DFT results

Sc2AlN3 (I4/mmm), (110) surface, 8.8 Å film by DFT-LDA -> ionization energy 3.98 eV
ordered Hg0.8Zn0.2Te (Imm2, #44), (100) face, 9.0 Å film by optB88-vdW -> ionization energy 5.07 eV
ordered Ga0.5Sc0.5N (R3m, #160), (11-20) face, 5.0 Å film by DFT-LDA -> ionization energy 4.36 eV
PtO2 (P63mc), sheet, 4 layers by HSE06@PBE (remark: doubtful) -> ionization energy 8.04 eV